Calculated properties

DFT-r2SCAN gives arcanite (K2SO4) a highest phonon frequency of 1190 cm-1, a highest longitudinal phonon frequency at gamma of 1190 cm-1, a mean phonon frequency of 406 cm-1, a Debye temperature of the mean phonon frequency of 779 K, a widest phonon gap of 355 cm-1 and a zero point energy of 75.5 meV/atom. DFT-r2SCAN predicts that AlN (F-43m) (remark: signs depend on the cell's orientation) has a piezoelectric stress coefficient (e14) of 0.51 C/m². r2SCAN with spin–orbit coupling gives DyAuGe (P6_3mc, hexagonal) (remark: The undoped crystal's own electrons and holes change the coefficient by 10 μV/K or more up to 10²⁰ per cm³ at 300 K, up to 10²⁰ at 600 K and up to 10²⁰ at 900 K, and the second set's often at heavier doping and lower temperature too. Those values, of which some even have their sign reversed, hang on the overlap, and on giving electrons and holes the same relaxation time. r2SCAN can close a real gap. In the DFT code and without spin-orbit coupling, HSE06 gives these bands no gap) a undoped conductivity over relaxation time (a, 300 K) of 33 ×10¹⁸ per Ω m s, a undoped conductivity over relaxation time (a, 600 K) of 39 ×10¹⁸ per Ω m s, a undoped conductivity over relaxation time (a, 900 K) of 45 ×10¹⁸ per Ω m s, a undoped conductivity over relaxation time (c, 300 K) of 12 ×10¹⁸ per Ω m s, a undoped conductivity over relaxation time (c, 600 K) of 15 ×10¹⁸ per Ω m s and a undoped conductivity over relaxation time (c, 900 K) of 20 ×10¹⁸ per Ω m s. DFT-r2SCAN gives LiZnBO3 (P-1, triclinic) a calculated least direct gap of 4.22 eV. DFT-r2SCAN predicts that TmPdIn (P-62m, hexagonal) has a plasma energy of 4.0 eV, a root mean square Fermi speed of 0.41 ×10⁶ m/s, a states of both spins at Fermi level of 0.74 per eV per atom, an electron phonon coupling lambda of 0.62, a transport electron phonon coupling of 0.64 and a phonon energy below which half of the transport coupling lies of 9.9 meV. r2SCAN+rVV10 and r2SCAN gives MgAs2Se4 (R-3m, rhombohedral) a strongest infrared line of 60 cm-1, a strongest infrared line's intensity of 3241 km/mol, a total infrared intensity of 5733 km/mol and a highest polar longitudinal frequency of 310 cm-1. r2SCAN+rVV10 gives ordered Mg0.5Cd0.5Te0.5Se0.5 (Cc, monoclinic) a rms displacement along one axis at 0 K (Mg) of 0.062 Å, a rms displacement along one axis at 0 K (Cd) of 0.048 Å, a rms displacement along one axis at 0 K (Te) of 0.043 Å and a rms displacement along one axis at 0 K (Se) of 0.047 Å. r2SCAN+rVV10 gives P2S3 (Pmn21) (at 600 K) a median free path (heat carriers) of 6.7 nm, a median speed (heat carriers) of 2.5 km/s and a median lifetime (heat carriers) of 2.5 ps. r2SCAN with spin–orbit coupling predicts that holes in BaAlF5 (P212121) (remark: The holes are so heavy that they may hop rather than move in bands, which the calculation assumes) has a Seebeck coefficient at 300 K (doping 1e+18 per cm³) of 777 μV/K, a Seebeck coefficient at 300 K (doping 1e+19 per cm³) of 578 μV/K, a Seebeck coefficient at 300 K (doping 1e+20 per cm³) of 381 μV/K and a Seebeck coefficient at 300 K (doping 1e+21 per cm³) of 192 μV/K. r2SCAN+rVV10 predicts that ZnIn2Se2S2 (P1, triclinic) (temperature: 300 K) has a median free path (heat carriers) of 94 nm, a median speed (heat carriers) of 2.0 km/s and a median lifetime (heat carriers) of 40 ps. r2SCAN+rVV10 and r2SCAN gives C10H16Li4N2O10 (P-1, triclinic) an electron Frohlich coupling of 10.7 and a mean longitudinal polar phonon of 52 meV. DFT-r2SCAN gives LaMg2ZnP3 (P6_3/mmc, hexagonal) (temperature: 300 K) a median free path (heat carriers) of 44 nm, a median speed (heat carriers) of 2.9 km/s and a median lifetime (heat carriers) of 15 ps.